Computed values

At the HSE06 level, In4Br7 in R-3m, rhombohedral shows a calculated least direct gap of 3.11 eV and a calculated band gap with spin-orbit coupling of 2.93 eV.